DFT results

Gd<sub>7</sub>YO<sub>12</sub> (gadolinium yttrium oxide) (I2<sub>1</sub>2<sub>1</sub>2<sub>1</sub>, orthorhombic) | r²SCAN | N<sub>v</sub> at 300 K 2.6e+20 cm^-3 | energy separation to the next valence band of the same spin 0.00 eV | ΔE to VB top of opposite spin 0.11 eV
Ac<sub>2</sub>PH<sub>2</sub>Br (P-3m1, trigonal) | r²SCAN | hole effective mass in the ab plane 0.37 m_e
Cu<sub>3</sub>(PO<sub>4</sub>)<sub>2</sub> (P-1, triclinic) | r²SCAN | m<sub>h</sub> at 2° to [100] 1.3 m_e | effective mass of holes at 17° to the ac-plane normal 4.8 m_e
intermetallic Y<sub>2</sub>Ni<sub>4</sub>ZnGa<sub>3</sub> (P-4m2, tetragonal) | r²SCAN | d<sub>NN</sub>(Ni–Ga) 2.37 angstrom | d<sub>NN</sub>(Ni–Zn) 2.43 angstrom | d<sub>NN</sub>(Y–Ni) 3.03 angstrom
Sc2Ni2Si (Immm) | r²SCAN | d<sub>NN</sub>(Ni–Si) 2.34 angstrom | d<sub>NN</sub>(Sc–Ni) 2.70 angstrom
VRhPt6 (P4/mmm) | r²SCAN | nearest-neighbour Pt–Pt distance 2.73 angstrom | d<sub>NN</sub>(V–Pt) 2.73 angstrom | d<sub>NN</sub>(Rh–Pt) 2.75 angstrom
Ba3Pd4Sn4 (Immm) | r²SCAN | d<sub>NN</sub>(Pd–Sn) 2.69 angstrom | d<sub>NN</sub>(Ba–Pd) 3.51 angstrom | d<sub>NN</sub>(Ba–Sn) 3.58 angstrom
Sr3PdAg (P21/c) | r²SCAN | ρλ along the worst axis 50.1 ×10⁻¹⁶ Ω m²
La<sub>4</sub>Te<sub>3</sub>S<sub>4</sub> (C2/m, monoclinic) | r2SCAN+rVV10 | electron DOS effective mass 1.9 m_e | N<sub>C</sub> (300 K) 6.4e+19 cm^-3 | energy difference between the first and second conduction bands 0.30 eV | m<sub>h</sub>* 1.0 m_e | hole density-of-states effective mass 2.3 m_e | N<sub>v</sub> at 300 K 8.7e+19 cm^-3
Sc2CuAg (P4/mmm) | r²SCAN | free-carrier plasma energy without interband screening 5.33 eV | lowest volume plasmon energy E<sub>p</sub> 11.89 eV | negative of the ratio of the real to the imaginary part of the permittivity at 633 nm 0.37 | solar absorptance of an opaque sample 41 % | visible light transmittance of a 10 nm film 54 % | hyperbolic bandwidth 0.00 eV
Mg3Ta2Al18 (Fd-3m) | r²SCAN (remark: metallic, and in good metals electrons carry most of the heat) | bulk modulus divided by modulus of rigidity 1.50 | longitudinal speed of sound 6.80 km/s | transverse sound velocity 4.04 km/s | average speed of sound 4.47 km/s | Debye characteristic temperature 514 K | minimum phonon thermal conductivity 1.2 W m⁻¹ K⁻¹
intermetallic MnPt<sub>2</sub>Al<sub>8</sub> (Immm, orthorhombic) | r²SCAN | ρλ along the worst axis 29.0 ×10⁻¹⁶ Ω m²
Ag<sub>2</sub>(SO<sub>4</sub>)F (C2, monoclinic) | r2SCAN+rVV10 | ⟨V<sub>Bader</sub>⟩(Ag) 16.4 Å³ | ⟨V<sub>Bader</sub>⟩(S) 3.4 Å³ | ⟨V<sub>Bader</sub>⟩(O) 12.5 Å³ | ⟨V<sub>Bader</sub>⟩(F) 13.4 Å³
intermetallic RhPt<sub>6</sub>Zn (P4/mmm, tetragonal) | r²SCAN | magnitude of the spin contribution to the rhodium magnetic moment in the presence of SOC 0.79 μ_B | magnitude of the spin contribution to the platinum magnetic moment in the presence of SOC 0.17 μ_B | net spin magnetic moment including spin–orbit interaction 1.76 μB per formula unit
Rb<sub>2</sub>SbB<sub>3</sub>O<sub>8</sub> (P2<sub>1</sub>/c, monoclinic) | HSE06 | calculated E<sub>g</sub> 5.67 eV
FeRh4Al3 (P4/mmm) | r²SCAN | shear modulus of elasticity 112 GPa | Young modulus 287 GPa | Poisson's coefficient ν 0.28 | ρ 8.59 g/cm³ | incompressibility K 216 GPa | A<sub>U</sub> 0.07
Li3TaO4 (P2/c) | r²SCAN | electron effective mass at 19° from the normal to the ab plane 1.2 m_e | conduction-band effective mass along b 1.5 m_e | effective mass of electrons at an angle of 19° to the crystallographic a axis 2.6 m_e
CuTeCl<sub>6</sub> (C2, monoclinic) | r2SCAN+rVV10 | magnitude of the spin contribution to the copper magnetic moment in the presence of SOC 0.57 μ_B
TbPt2In (P6_3/mmc, #194) | r²SCAN | CIELAB lightness L* 76 | CIELAB a* 3 | b* 4 | CIELAB chroma C* 5
Ag(VO)<sub>2</sub>(PO<sub>4</sub>)<sub>2</sub> (P2<sub>1</sub>/c, monoclinic) | r2SCAN+U | average QTAIM charge of Ag 0.83 e | average QTAIM charge of V 2.29 e | average QTAIM charge of P 3.89 e | average QTAIM charge of O -1.32 e
Na<sub>2</sub>AgAsO<sub>4</sub> (Pmn2<sub>1</sub>, orthorhombic) | r2SCAN shifted to the HSE06 gap | optical absorption edge at 1 μm⁻¹ (direct transitions only) 3.85 eV | calculated optical absorption onset relative to E<sub>g</sub> 0.56 eV | optical absorption edge at 10 μm⁻¹ (direct transitions only) 5.64 eV | direct contribution to the absorption coefficient at 589 nm 0.00 per μm | photovoltaic efficiency limit of a 0.5 μm film from direct optical transitions 0.3 %
Co<sub>2</sub>NiGe<sub>2</sub> (cobalt nickel germanide) (Pmma, orthorhombic) | r²SCAN | formation energy from the elements -0.12 eV per atom
intermetallic Sc<sub>4</sub>Ag<sub>2</sub>GaAl (R-3m, rhombohedral) | r²SCAN | scandium 3d density of states at the Fermi energy per eV per scandium atom 0.91 | silver 4d density of states at the Fermi energy per eV per silver atom 0.077 | gallium 4s density of states at the Fermi energy per eV per gallium atom 0.005 | gallium 4p density of states at the Fermi energy per eV per gallium atom 0.15 | aluminum 3p density of states at the Fermi energy per eV per aluminum atom 0.12
TlMoF<sub>6</sub> (thallium molybdenum fluoride) (C2/m, monoclinic) | r2SCAN+U | average QTAIM charge of Tl 0.95 e | average QTAIM charge of Mo 2.99 e | average QTAIM charge of F -0.66 e
intermetallic LaNi<sub>4</sub>Au (F-43m, cubic) | r²SCAN | density of states at the Fermi level 0.78 per eV per atom
GeSb<sub>2</sub>Te<sub>4</sub> (Pbam, orthorhombic) | r2SCAN+rVV10 | ⟨V<sub>Bader</sub>⟩(Ge) 18.6 Å³ | ⟨V<sub>Bader</sub>⟩(Sb) 30.7 Å³ | ⟨V<sub>Bader</sub>⟩(Te) 38.4 Å³
Mg<sub>2</sub>Ir<sub>4</sub>In<sub>2</sub>B (magnesium iridium indium boride) (I4/mmm, tetragonal) | r²SCAN | average QTAIM charge of Mg 1.63 e | average QTAIM charge of Ir -1.14 e | average QTAIM charge of In 0.67 e | average QTAIM charge of B -0.03 e
Mg3ZrCu8 (P3m1) | r²SCAN | ⟨V<sub>Bader</sub>⟩(Mg) 6.1 Å³ | ⟨V<sub>Bader</sub>⟩(Zr) 15.6 Å³ | ⟨V<sub>Bader</sub>⟩(Cu) 17.0 Å³
HfRuP (hafnium ruthenium phosphide) (Pnma, orthorhombic) | r²SCAN | volume per atom 14.9 A^3/atom
NaTlMgCl<sub>6</sub> (sodium thallium magnesium chloride) (P-31c, trigonal) | r2SCAN+rVV10 | d<sub>NN</sub>(Mg–Cl) 2.50 angstrom | d<sub>NN</sub>(Tl–Cl) 2.60 angstrom | d<sub>NN</sub>(Na–Cl) 2.80 angstrom
ZrMnNi (Imma) | r²SCAN | CIELAB lightness L* 80 | CIELAB a* -3 | b* 4 | CIELAB chroma C* 5
V6MnGe (Pm-3) | r²SCAN | calculated E<sub>g</sub> 0.00 eV